DFT results

Formula; System; Theory; Work function φ [eV]
MgIn; (110) film, about 9 Å thick ({100} on the underlying cubic axes), with Ag for the outermost In; GGA-PBEsol; 3.62